Relaxed structures from a DFT study of these cases:
- a 2-atom In cluster on bare RuAl(110)
- a single In adatom on bare RuAl(110)
- a 3-atom In cluster on bare RuAl(110)
- a 4-atom In cluster on bare RuAl(110)

They can include metastable forms and reference structures, such as a clean host or a free molecule. Learned potentials proposed many of the starting structures, and made any amorphous part.

A slab (Al32In4Ru32), relaxed in PBEsol with the first 32 atoms held:
68
Lattice="11.9071 0 0 -5.9535 8.4196 0 0 0 24.8" pbc="T T F"
Al 1.488 0 2
Al 4.465 0 2
Al 7.442 0 2
Al 10.419 0 2
Ru 0 2.105 2
Ru 2.977 2.105 2
Ru 5.954 2.105 2
Ru 8.93 2.105 2
Al -1.488 4.21 2
Al 1.488 4.21 2
Al 4.465 4.21 2
Al 7.442 4.21 2
Ru -2.977 6.315 2
Ru 0 6.315 2
Ru 2.977 6.315 2
Ru 5.954 6.315 2
Ru 0 0 4.105
Ru 2.977 0 4.105
Ru 5.954 0 4.105
Ru 8.93 0 4.105
Al -1.488 2.105 4.105
Al 1.488 2.105 4.105
Al 4.465 2.105 4.105
Al 7.442 2.105 4.105
Ru -2.977 4.21 4.105
Ru 0 4.21 4.105
Ru 2.977 4.21 4.105
Ru 5.954 4.21 4.105
Al -4.465 6.315 4.105
Al -1.488 6.315 4.105
Al 1.488 6.315 4.105
Al 4.465 6.315 4.105
Al 1.442 0.001 6.195
Al 4.512 0 6.195
Al 7.425 0.001 6.175
Al 10.435 0 6.176
Ru -0.017 2.119 6.184
Ru 2.977 2.09 6.188
Ru 5.97 2.119 6.183
Ru 8.931 2.086 6.2
Al -1.503 4.211 6.202
Al 1.503 4.208 6.202
Al 4.451 4.209 6.202
Al 7.456 4.211 6.203
Ru -2.977 6.33 6.188
Ru 0.017 6.3 6.184
Ru 2.976 6.333 6.199
Ru 5.937 6.301 6.183
Ru 2.977 0 8.223
Ru 8.928 0.001 8.227
Al 1.449 2.097 8.227
Al 4.505 2.096 8.228
Al -1.448 6.325 8.227
Al 7.402 6.321 8.229
Ru 6.019 0 8.345
Ru 11.844 0 8.345
Al -1.504 2.126 8.328
Al 7.457 2.131 8.326
Ru -0.001 4.21 8.276
Ru 5.951 4.21 8.276
Al 1.504 6.291 8.328
Al 4.449 6.293 8.326
Ru -2.973 4.242 8.354
Ru 2.976 4.177 8.354
In 1.427 0.001 10.538
In 4.528 0 10.538
In 2.981 2.909 10.689
In -2.972 5.512 10.689

A slab (Al32In4Ru32), relaxed in PBEsol with the first 32 atoms held:
68
Lattice="11.9071 0 0 -5.9535 8.4196 0 0 0 24.8" pbc="T T F"
Al 1.488 0 2
Al 4.465 0 2
Al 7.442 0 2
Al 10.419 0 2
Ru 0 2.105 2
Ru 2.977 2.105 2
Ru 5.954 2.105 2
Ru 8.93 2.105 2
Al -1.488 4.21 2
Al 1.488 4.21 2
Al 4.465 4.21 2
Al 7.442 4.21 2
Ru -2.977 6.315 2
Ru 0 6.315 2
Ru 2.977 6.315 2
Ru 5.954 6.315 2
Ru 0 0 4.105
Ru 2.977 0 4.105
Ru 5.954 0 4.105
Ru 8.93 0 4.105
Al -1.488 2.105 4.105
Al 1.488 2.105 4.105
Al 4.465 2.105 4.105
Al 7.442 2.105 4.105
Ru -2.977 4.21 4.105
Ru 0 4.21 4.105
Ru 2.977 4.21 4.105
Ru 5.954 4.21 4.105
Al -4.465 6.315 4.105
Al -1.488 6.315 4.105
Al 1.488 6.315 4.105
Al 4.465 6.315 4.105
Al 4.464 0.004 6.222
Al 7.444 0.004 6.224
Ru 0.001 2.098 6.195
Ru 2.968 2.104 6.198
Ru 5.953 2.1 6.201
Ru 8.939 2.104 6.197
Al -1.483 4.21 6.187
Al 1.483 4.21 6.186
Al 4.464 4.205 6.185
Al 7.444 4.205 6.185
Ru -2.99 6.313 6.185
Ru 0 6.329 6.199
Ru 2.989 6.312 6.187
Ru 5.954 6.308 6.191
Al -4.482 8.415 6.153
Al 4.481 8.416 6.153
Al -1.518 6.339 8.238
Al 1.516 6.339 8.24
Ru 5.952 8.413 8.248
Ru 2.874 0.019 8.277
Ru 9.034 0.014 8.281
Al -1.458 2.138 8.336
Al 1.456 2.136 8.341
Al 4.441 2.114 8.286
Al 7.467 2.113 8.284
Ru -2.972 4.216 8.263
Ru 0.002 4.235 8.319
Ru 2.972 4.215 8.262
Ru 5.953 4.2 8.255
Al 4.475 6.292 8.326
Al 7.432 6.294 8.324
Ru 5.951 0.022 8.392
In -1.792 8.393 10.524
In 1.784 8.385 10.523
In -0.004 5.358 10.67
In -0.008 7.616 12.658

A slab (Al32In4Ru32, net moment 0.9 μB), relaxed in r2SCAN+rVV10 with the first 32 atoms held:
68
Lattice="11.9071 0 0 -5.9535 8.4196 0 0 0 24.8" pbc="T T F"
Al 1.488 0 2
Al 4.465 0 2
Al 7.442 0 2
Al 10.419 0 2
Ru 0 2.105 2
Ru 2.977 2.105 2
Ru 5.954 2.105 2
Ru 8.93 2.105 2
Al -1.488 4.21 2
Al 1.488 4.21 2
Al 4.465 4.21 2
Al 7.442 4.21 2
Ru -2.977 6.315 2
Ru 0 6.315 2
Ru 2.977 6.315 2
Ru 5.954 6.315 2
Ru 0 0 4.105
Ru 2.977 0 4.105
Ru 5.954 0 4.105
Ru 8.93 0 4.105
Al -1.488 2.105 4.105
Al 1.488 2.105 4.105
Al 4.465 2.105 4.105
Al 7.442 2.105 4.105
Ru -2.977 4.21 4.105
Ru 0 4.21 4.105
Ru 2.977 4.21 4.105
Ru 5.954 4.21 4.105
Al -4.465 6.315 4.105
Al -1.488 6.315 4.105
Al 1.488 6.315 4.105
Al 4.465 6.315 4.105
Al 1.443 0 6.199
Al 4.511 0 6.199
Al 7.426 0 6.176
Al 10.435 0 6.177
Ru -0.016 2.119 6.19
Ru 2.977 2.094 6.193
Ru 5.97 2.119 6.19
Ru 8.93 2.086 6.204
Al -1.5 4.211 6.204
Al 1.5 4.208 6.204
Al 4.454 4.208 6.204
Al 7.453 4.211 6.205
Ru -2.977 6.326 6.194
Ru 0.016 6.301 6.19
Ru 2.977 6.334 6.204
Ru 5.937 6.301 6.19
Ru 2.977 0 8.245
Ru 8.929 0 8.249
Al 1.449 2.095 8.221
Al 4.505 2.094 8.22
Al -1.448 6.326 8.22
Al 7.402 6.324 8.221
Al -1.505 2.128 8.313
Al 7.458 2.131 8.313
Ru -0.001 4.21 8.311
Ru 5.952 4.21 8.311
Al 1.504 6.289 8.313
Al 4.448 6.291 8.312
Ru 6.025 0 8.366
Ru 11.837 0 8.366
Ru -2.975 4.246 8.369
Ru 2.977 4.174 8.368
In 1.426 0 10.554
In 4.529 0 10.555
In 2.98 2.909 10.704
In -2.972 5.511 10.704

A slab (Al32In4Ru32), relaxed in RPBE with the first 32 atoms held:
68
Lattice="11.9071 0 0 -5.9535 8.4196 0 0 0 24.8" pbc="T T F"
Al 1.488 0 2
Al 4.465 0 2
Al 7.442 0 2
Al 10.419 0 2
Ru 0 2.105 2
Ru 2.977 2.105 2
Ru 5.954 2.105 2
Ru 8.93 2.105 2
Al -1.488 4.21 2
Al 1.488 4.21 2
Al 4.465 4.21 2
Al 7.442 4.21 2
Ru -2.977 6.315 2
Ru 0 6.315 2
Ru 2.977 6.315 2
Ru 5.954 6.315 2
Ru 0 0 4.105
Ru 2.977 0 4.105
Ru 5.954 0 4.105
Ru 8.93 0 4.105
Al -1.488 2.105 4.105
Al 1.488 2.105 4.105
Al 4.465 2.105 4.105
Al 7.442 2.105 4.105
Ru -2.977 4.21 4.105
Ru 0 4.21 4.105
Ru 2.977 4.21 4.105
Ru 5.954 4.21 4.105
Al -4.465 6.315 4.105
Al -1.488 6.315 4.105
Al 1.488 6.315 4.105
Al 4.465 6.315 4.105
Al 7.422 0 6.231
Al 10.438 0 6.231
Ru -0.012 2.118 6.238
Ru 2.977 2.09 6.244
Ru 5.966 2.118 6.238
Ru 8.93 2.086 6.25
Ru -2.977 6.33 6.244
Ru 0.013 6.301 6.238
Ru 2.977 6.333 6.25
Ru 5.941 6.302 6.238
Al 1.449 0 6.258
Al 4.505 0 6.258
Al -1.504 4.211 6.256
Al 1.504 4.209 6.256
Al 4.45 4.209 6.256
Al 7.458 4.211 6.257
Ru 8.929 0 8.338
Al 1.455 2.096 8.338
Al 4.499 2.095 8.338
Al -1.455 6.325 8.338
Al 7.409 6.324 8.338
Ru 2.977 0 8.365
Al 7.458 2.128 8.426
Al 10.402 2.126 8.426
Ru 0 4.21 8.388
Ru 5.953 4.21 8.388
Al 1.505 6.292 8.426
Al 4.448 6.294 8.425
Ru 6.018 0 8.472
Ru 11.844 0 8.471
Ru -2.976 4.24 8.471
Ru 2.977 4.18 8.471
In 1.379 0.001 10.763
In 4.576 0 10.763
In 2.98 3.031 10.927
In -2.973 5.389 10.927

A slab (Al32In4Ru32, net moment 0.1 μB), relaxed in r2SCAN+rVV10 with the first 32 atoms held:
68
Lattice="11.9071 0 0 -5.9535 8.4196 0 0 0 24.8" pbc="T T F"
Al 1.488 0 2
Al 4.465 0 2
Al 7.442 0 2
Al 10.419 0 2
Ru 0 2.105 2
Ru 2.977 2.105 2
Ru 5.954 2.105 2
Ru 8.93 2.105 2
Al -1.488 4.21 2
Al 1.488 4.21 2
Al 4.465 4.21 2
Al 7.442 4.21 2
Ru -2.977 6.315 2
Ru 0 6.315 2
Ru 2.977 6.315 2
Ru 5.954 6.315 2
Ru 0 0 4.105
Ru 2.977 0 4.105
Ru 5.954 0 4.105
Ru 8.93 0 4.105
Al -1.488 2.105 4.105
Al 1.488 2.105 4.105
Al 4.465 2.105 4.105
Al 7.442 2.105 4.105
Ru -2.977 4.21 4.105
Ru 0 4.21 4.105
Ru 2.977 4.21 4.105
Ru 5.954 4.21 4.105
Al -4.465 6.315 4.105
Al -1.488 6.315 4.105
Al 1.488 6.315 4.105
Al 4.465 6.315 4.105
Al -4.483 8.415 6.145
Al 4.483 8.415 6.145
Al 4.466 0.003 6.228
Al 7.441 0.003 6.228
Ru 0 2.095 6.2
Ru 2.968 2.103 6.203
Ru 5.954 2.1 6.208
Ru 8.94 2.103 6.203
Al -1.486 4.21 6.191
Al 1.486 4.21 6.191
Al 4.464 4.204 6.188
Al 7.444 4.204 6.188
Ru -2.991 6.313 6.194
Ru 0 6.327 6.206
Ru 2.992 6.312 6.194
Ru 5.953 6.31 6.2
Al -1.52 6.345 8.234
Al 1.521 6.346 8.234
Ru 2.848 0.013 8.288
Ru 9.06 0.013 8.288
Al 4.436 2.097 8.271
Al 7.471 2.096 8.271
Al -1.454 2.151 8.32
Al 1.454 2.15 8.32
Ru -2.978 4.214 8.293
Ru 0 4.246 8.34
Ru 2.978 4.214 8.292
Ru 5.954 4.183 8.285
Al 4.48 6.277 8.313
Al 7.427 6.277 8.313
Ru 5.953 8.41 8.273
Ru 5.954 0.018 8.428
In -1.825 8.409 10.535
In 1.825 8.409 10.535
In 0.001 5.385 10.685
In 0 7.677 12.636

A slab (Al32In4Ru32), relaxed in RPBE with the first 32 atoms held:
68
Lattice="11.9071 0 0 -5.9535 8.4196 0 0 0 24.8" pbc="T T F"
Al 1.488 0 2
Al 4.465 0 2
Al 7.442 0 2
Al 10.419 0 2
Ru 0 2.105 2
Ru 2.977 2.105 2
Ru 5.954 2.105 2
Ru 8.93 2.105 2
Al -1.488 4.21 2
Al 1.488 4.21 2
Al 4.465 4.21 2
Al 7.442 4.21 2
Ru -2.977 6.315 2
Ru 0 6.315 2
Ru 2.977 6.315 2
Ru 5.954 6.315 2
Ru 0 0 4.105
Ru 2.977 0 4.105
Ru 5.954 0 4.105
Ru 8.93 0 4.105
Al -1.488 2.105 4.105
Al 1.488 2.105 4.105
Al 4.465 2.105 4.105
Al 7.442 2.105 4.105
Ru -2.977 4.21 4.105
Ru 0 4.21 4.105
Ru 2.977 4.21 4.105
Ru 5.954 4.21 4.105
Al -4.465 6.315 4.105
Al -1.488 6.315 4.105
Al 1.488 6.315 4.105
Al 4.465 6.315 4.105
Ru 0 2.098 6.247
Ru 2.969 2.104 6.248
Ru 5.954 2.097 6.249
Ru 8.938 2.104 6.248
Al -1.482 4.209 6.244
Al 1.482 4.209 6.244
Al 4.466 4.205 6.242
Al 7.441 4.205 6.242
Ru -2.987 6.311 6.239
Ru 2.988 6.311 6.239
Ru 5.954 6.311 6.24
Al -4.474 8.415 6.214
Al 4.474 8.415 6.214
Al 4.458 0.003 6.281
Al 7.449 0.003 6.282
Ru 0 6.328 6.255
Al -1.516 6.34 8.345
Al 1.517 6.341 8.345
Ru 2.88 0.012 8.418
Ru 9.028 0.013 8.418
Al -1.455 2.138 8.436
Al 1.455 2.136 8.437
Al 4.437 2.104 8.379
Al 7.47 2.104 8.378
Ru -2.974 4.214 8.378
Ru 0.001 4.243 8.449
Ru 2.974 4.213 8.378
Ru 5.954 4.189 8.377
Al 4.48 6.29 8.422
Al 7.426 6.29 8.422
Ru 5.953 8.412 8.363
Ru 5.954 0.022 8.5
In -1.792 8.368 10.74
In 1.792 8.369 10.74
In 0.001 5.27 10.909
In 0 7.598 13.096
